Calculated properties

At the r2SCAN level, La2 Pd4 Sb3 Ti1 in P-4m2, #115 shows a N_5d(E_F) of La in states/(eV·La atom) of 0.53, a N_4f(E_F) of La in states/(eV·La atom) of 0.086, a N_3d(E_F) of Ti in states/(eV·Ti atom) of 0.88, a N_4d(E_F) of Pd in states/(eV·Pd atom) of 0.20, a N_5s(E_F) of Sb in states/(eV·Sb atom) of 0.015 and a N_5p(E_F) of Sb in states/(eV·Sb atom) of 0.27.
According to HSE06, Ag1 Ni2 O6 Ru1 in R3, #146 has a size of the largest magnetic moment inside any nickel atomic sphere of 1.66 μB, a size of the largest magnetic moment inside any ruthenium atomic sphere of 1.42 μB, a size of the largest magnetic moment inside any silver atomic sphere of 0.60 μB and a size of the largest magnetic moment inside any oxygen atomic sphere of 0.21 μB.